First-principles data

Compound & System & Theory & Remark & Result \\
\hline
O vacancy near the interface of orthorhombic HfO2(100) on amorphous Al2O3 & 5.1 Å into the amorphous Al2O3 from interface 2, at a site bonded to 3 Al, Fermi level at the VBM of orthorhombic HfO2, against O2 molecules & DFT (r2SCAN) & one site in one model; not checked against measurements & ΔH_f (q = +1) 4.18 eV; ΔH_f (q = 0) 6.71 eV \\
near-interface H interstitial at coherently strained Al0.25Ga0.75As on GaAs(001) & 5.6 Å into the Al0.25Ga0.75As from interface 1, bonded to 1 As + 1 Ga at charge +1, bonded to 1 Al at charge -1, Fermi level at the VBM of GaAs, against H2 molecules & HISS & one site in one model; its depth differs with its charge; not checked against measurements & ΔH_f (q = -1) 2.42 eV \\
N-on-O substitutional defect near the amorphous Al2O3/amorphous InGaZn4O7 heterointerface & 1.0 Å into the amorphous InGaZn4O7 from interface 1, at a site bonded to 1 Al + 2 Ga + 1 Zn, Fermi level at the VBM of amorphous InGaZn4O7, against N2 molecules and O2 molecules & DFT (r2SCAN) & one site in one model; includes a wider rearrangement of the stack; not checked against measurements & ΔH_f (q = +3) 3.34 eV; ΔH_f (q = +2) 3.50 eV; ΔH_f (q = +1) 4.22 eV \\
CH2 adsorbed on Ru(0001) precovered with 0.6 cymene per nm² & 1.59 nm² cell, cymene: p-cymene & r2SCAN+rVV10//rev-vdW-DF2 & the same calculation in rev-vdW-DF2 missed its lab check on clean surfaces & formation energy relative to CH4(g) and H2(g) 0.45 eV \\
interstitial H near the interface of Al2O3 on cation-terminated In0.5Ga0.5As(001) & 0.6 Å into the amorphous Al2O3 from interface 1, the upper cation-terminated (001) face of In0.5Ga0.5As against Al2O3, bonded to 1 O at charge +1, bonded to 1 O at charge -1, Fermi level at the VBM of In0.5Ga0.5As, against H2 molecules & DFT (r2SCAN) & one site in one model; the H stays a proton, with its electrons on the stack's own atoms; not converged with the cell's size; not checked against measurements & ΔH_f (q = 0) 1.06 eV \\
H interstitial near the SiO2–Si(111) interface & d = 0.8 Å from interface 2 into the a-SiO2, q = +1: bonded to 1 O, q = -1: bonded to 1 Si, Fermi level at the valence-band maximum of Si, relative to H2 molecules & DFT (r2SCAN) & one site in one model; not checked against measurements & ΔH_f (q = +1) 0.85 eV; ΔH_f (q = -1) 1.73 eV \\
TaH3(cyclo[CCHCHCHCH])Cp adsorbed on N-terminated ε-TaN(10-11) & - & RPBE//rev-vdW-DF2 & the same calculation in rev-vdW-DF2 missed its lab check; an adsorbate's ring lies on the surface, and has nearly left its metal & ΔE_f (vs. Ta(s), CH4(g), H2(g)) 9.74 eV \\
SiH2CH3 on the Ni-terminated (100) surface of δ-Ni2Si (axes b < a < c) bearing 2.9 CH2CHCH2 species per nm² & 1.05 nm² of surface per periodic cell & optB88-vdW//rev-vdW-DF2 & the same calculation in rev-vdW-DF2 missed its lab check on clean surfaces; the layer rearranges into a higher form than its reference, and a lower one may exist & formation energy E_f with respect to gaseous CH4, SiH4 and H2 -0.79 eV; adsorption energy relative to that on the clean surface (positive = destabilized) 0.73 eV \\